First-principles data

[r2SCAN+rVV10] MgTlI3 in P21/m: E_form = -1.23 eV/atom